Computed values

isolated neutral Cd–Re diatomic system, most stable electronic state found, E = 0 for the dissociated atoms by scalar-relativistic PBE0 (remark: not checked against measurements; lacks spin-orbit coupling, which matters here) → interaction energy (1.1 Å apart) 170.9 eV, interaction energy (1.2 Å apart) 111.5 eV, interaction energy (1.3 Å apart) 74.05 eV, interaction energy (1.4 Å apart) 50.00 eV, interaction energy (1.5 Å apart) 34.17 eV, interaction energy (1.6 Å apart) 23.28 eV